{"compound": "B-Nb2O5", "space_group": "C2/c", "system": "Re on Nb's site", "method": "DFT-r2SCAN", "remark": "the spin is unsure; this charge state isn't settled", "local moment on the Re atom (charge +1, in its PAW sphere) [μB]": 0.69, "local moment on the Re atom (charge 0, in its PAW sphere) [μB]": 1.37, "local moment on the Re atom (charge -1, in its PAW sphere) [μB]": 2.09, "local moment on the Re atom (charge -3, in its PAW sphere) [μB]": 0.98}